| crystal | case | functional | remark | result |
|---|---|---|---|---|
| an isolated pair of neutral Na and Ga atoms | lowest electronic state found | scalar-relativistic r2SCAN | - | highest occupied one-electron energy level at an internuclear separation of 1.6 Å -3.43 eV; highest occupied one-electron energy level at an internuclear separation of 1.8 Å -3.26 eV; highest occupied one-electron energy level at an internuclear separation of 2 Å -3.47 eV; highest occupied one-electron energy level at an internuclear separation of 2.2 Å -3.24 eV; highest occupied one-electron energy level at an internuclear separation of 2.4 Å -3.06 eV; highest occupied one-electron energy level at an internuclear separation of 2.6 Å -2.93 eV |
| W substituting for In, with H added, near the a-Al2O3/a-In3GaZn2O8 interface | a-In3GaZn2O8 side of interface 1, d = 0.3 Å | r²SCAN | one site in one model; this method missed its lab check | O–H separation at charge state +4 0.967 Å; harmonic O–H stretching wavenumber in charge state +4 3690 cm-1; fundamental O-H stretch frequency (anharmonic), charge state +4 3494 cm-1; harmonic O-D bond-stretching wavenumber, charge state q = +4 2686 cm-1; anharmonic O-deuterium stretching vibrational frequency in the +4 charge state 2582 cm-1 |
| gaseous Si(iPr)Cl3 | - | PBE0-D3(BJ) | - | magnitude of the dipole moment 2.24 D; energy of the highest occupied molecular orbital -8.67 eV; calculated ΔE_HOMO-LUMO 8.32 eV; E_ZPE 261.9 kJ mol⁻¹; standard-state entropy at 298 K 410 J/(mol K); calculated harmonic wavenumber of the strongest IR absorption band 598 cm-1 |
| HfO2(-111) (monoclinic, hydroxylated, 2.3 terminal OH nm⁻² + 2.3 bridging OH nm⁻²) | surface O atom (bonded to 3 Hf, and to Hf of the adsorbate; 1.3 Å below the adsorbate-free surface's top heavy atom) beside the adsorbed product of the step O-Hf(NMe2)3* → O-HfH(NMe2)2* + MeN=CH2 (earlier: Hf(NMe2)4 binds at O-H and loses NMe2 as HNMe2), surface coverage 0.76 nm⁻² | PBEsol ΔSCF on r2SCAN+rVV10 geometries | its lab check passed, but had no case like this; the product may have lower forms | O 1s core-electron binding energy (CEBE) from the adsorbate-free substrate's vacuum level on a scale anchored to one measured line 535.33 eV; O 1s binding energy shift relative to the substrate peak -0.02 eV |